| Crystal | Symmetry | Case | Method | Remark | Result |
|---|---|---|---|---|---|
| extra Mn atom in porous organosilicate glass (SiCOH) with two methyl groups to three Si | - | q = +1, EF = Eg/2 above the VBM, average of the lowest-energy sites of all cells | DD-PBE0 on r2SCAN geometries | not checked against measurements; the glass is a bond-switching model | solution energy relative to a free Mn atom -1.45 eV |
| an extra In atom in amorphous WSi2 | - | relaxed from the largest voids, mean over sites | PBEsol on r2SCAN geometries | not checked against measurements; a learned potential made the glass | solution energy with bulk indium as the reference state 1.12 eV |
| monoclinic HfO2 | P2_1/c | substitutional Ba on the Hf site paired with a H interstitial defect (Ba_Hf–H_i), total spin moment of 1 μB in the 0 charge state and 0 μB in the -1 charge state, with a metastable structure in the -1 charge state | DD-r2SCAN + one-dimensional multiphonon theory with HSE06 coupling | one charge is never the lowest (negative U); the host also self-traps holes; from an extrapolated curve; such values missed their lab check badly, and real capture can be far faster | direct multiphonon-emission cross section for valence-band hole capture at 300 K, q = -1 4.1e-15 cm² |
| a-In–Ga–Zn–O with cation ratio In:Ga:Zn = 5:1:6 | - | O atom (bonded to 2 In and 1 Zn; to 3 In and 1 Zn without the defect; 2.76 Å from the defect) at an O vacancy with one H 3.2 Å away (charge -1; as H on metal; the missing O was bonded to 1 In, 1 Ga and 1 Zn; the metals nearest to the vacant site are In at 1.7 Å, In at 2.0 Å, In at 2.3 Å, Zn at 2.3 Å and Zn at 3.7 Å) | DFT (r2SCAN) | not checked against measurements; a learned potential made the glass; the structure isn't a minimum in HSE06; metals trap two of the electrons, and in HSE06 such forms are almost never as stable as charge +1; without the cell's charged background, about 0.2 eV higher per unit of positive charge; with the core hole its sign may differ | O 1s BE shift (initial state only) vs. mean O BE of the defect-free film -0.50 eV; ΔEB(O 1s, initial state) with respect to the same site in the defect-free cell -0.03 eV |
| amorphous Ga-Zn mixed oxide with a molar Ga-to-Zn ratio of 2:1 | - | O atom (neighbours Ga at 1.82 Å (which has 5 O), Zn at 1.90 Å (4 O), Zn at 1.94 Å (4 O)), quenched structure 3, no defects, broadening of 1 eV, energy axis shifted so the ZnO peak matches experiment | r2SCAN with half a core hole | not checked against measurements; a learned potential made the glass | O K-edge absorption intensity at the top of peak 1 of 2 (as a cross section) 1.35 Mb; maximum cross-section σ_max of O K-edge absorption peak 2 of 2 0.80 Mb |
| the reaction Si3H8* → SiH3SiH2SiH2* + H* on Ni/Si-terminated NiSi(111) precovered with 1.7 CH2CHCH2 per nm² | - | 1.16 nm² cell | harmonic transition-state theory on RPBE//rev-vdW-DF2 | the saddle has no imaginary mode on a rigid slab; any barrier to entering the layer is left out; the saddle is mainly another motion than the bond's breaking | log10 of the reactive sticking coefficient at 300 °C, neglecting site blocking by the layer -9.3 |
| bare TiN(100) | - | surface Ti atom (bonded to 5 N, and to Si of the adsorbate; level with the adsorbate-free surface's top heavy atom) beside the adsorbed product of the step Si2H6 → SiH3* + SiH3*, coverage 0.86 per nm² | r2SCAN ΔSCF on r2SCAN+rVV10 geometries | its lab check passed, but had no case like this; its calibration, in a metal, may not carry over; the product may have lower forms | EB(Ti 2p3/2) (EF = 0, calibrated to one experimental line) 454.69 eV |
| a-In–Ga–Zn–O with cation ratio In:Ga:Zn = 3:1:1 | - | O atom (bonded to 3 In and 1 Zn at 2.03 to 2.30 Å), undefected host, quenched structure no. 7 | LAK on r2SCAN geometries | such values missed their lab check; a learned potential made the glass | electric quadrupole coupling constant C_Q of the O-17 nucleus 3.36 MHz |
| amorphous In-Ga-Zn oxide (In:Ga:Zn = 10:1:1) | - | In atom (bonded to 5 O; 3.86 Å from the defect) at an O vacancy holding two H (charge 0; as two H on metals; the missing O was bonded to 2 Ga and 1 Zn; nearest metals Ga at 1.6 Å, Ga at 2.1 Å, Zn at 2.1 Å, Ga at 3.2 Å and In at 3.5 Å) | DFT (r2SCAN) | such values missed their lab check, which had only other elements; a learned potential made the glass; includes a lasting rearrangement of the glass | quadrupole coupling constant C_Q of ¹¹⁵In -233 MHz; quadrupole asymmetry parameter η 0.46 |
| AlN(10-10) with NH2 and H coadsorbed one per site on all first-layer Al and N atoms respectively | - | band of the wag of NH2 bonded to Al (mixed with the torsion of NH2 bonded to Al; 5 modes per cell) at the reacting site before the step N-H* + MoO2Cl2 → N-MoO2Cl* + HCl, 0.9 nm² per periodic cell | DFT (PBEsol) | not checked against measurements; less sure, as it couples to atoms that were held; rough, from few k-points | in-plane infrared intensity Ix + Iy per cell 690 km/mol |
| Au segregated at the Σ5 (210)[001] symmetric tilt grain boundary in bcc Mo | - | 1 solute atom per 0.89 nm² | RPBE | only its sign in r2SCAN was checked against measurements | Δ(2γ_int) per solute atom in the Rice-Wang model, solute at its most stable site on either fracture surface (negative = embrittling) -1.36 eV |
| a-In–Ga–Zn–O with cation ratio In:Ga:Zn = 2:1:2 | - | H atom (neighbours Zn at 1.60 Å (which has 3 O), Ga at 1.77 Å (4 O); nearest O at 2.37 and 2.58 Å) at interstitial H (charge -1; as H on metal; nearest metals Zn at 1.6 Å, Ga at 1.8 Å, In at 2.8 Å, In at 3.1 Å and In at 3.3 Å) | DFT (r2SCAN) | such values missed their lab check, which had only other elements; a learned potential made the glass; usually not the lowest form at this charge | ²H quadrupole coupling constant C_Q 0.064 MHz; quadrupole asymmetry parameter η 0.41 |
| clean RuAl(110) surface with an adsorbed Fe_6 cluster | - | no chemical reaction with the support | DFT (PBEsol) | the same calculation in r2SCAN+rVV10 missed its lab check; its magnetic state differs between methods | energy change on going from the flat-lying to the heaped or upright form 0.78 eV |
| O_i near the interface between amorphous Al2O3 and β-Ga2O3(-201) | - | 0.7 Å into the β-Ga2O3 from interface 1, bonded to 1 Al + 1 Ga + 1 O at charge +1, bonded to 3 Al at charge -2 | DFT (r2SCAN) | one site in one model; the defect moves or rebonds away from this site; its depth differs with its charge; the same calculation in HSE06 missed its lab check | E(0/-2) − EV(β-Ga2O3) 2.14 eV |
| pristine W(110) | - | ordered monolayer of the carboxylic acid C12H22O2 (R-COOH → RCOO* + ½ H2, R = undec-10-enyl), 2-molecule cell, 4.04 molecules/nm² | BEEF-vdW on rev-vdW-DF2 geometries | not checked against measurements; a carboxylate has bent over, and binds through its carbon too | ΔE_rxn per molecule (vs uncoated surface + gas, negative if favourable) -2.44 eV |
| Ti(NH2)3–NHTi(NH2)3 in aqueous solution | - | dash indicates the target bond, before onset of attack | B3LYP-D4/C-PCM | - | d(Ti–N) for the bond to the leaving group 1.759 Å |